Calculated properties

[DFT-r2SCAN] ScVO4 [P2/c, #13]: formation energy = -3.12 eV per atom
[DFT-PBEsol] VRu2Si [Fm-3m] (remark: not the ground state; without LO-TO splitting): highest zone-center phonon frequency = 302 cm⁻¹
[LDA (VWN)] Y4ZnSi3 [P4/mmm]: density of states within about 0.2 eV of the Fermi level = 0.811 states/eV per atom
[DFT (LDA)] Ti6GeSi2 [P-62m]: density of states within about 0.2 eV of the Fermi level = 0.611 states/eV per atom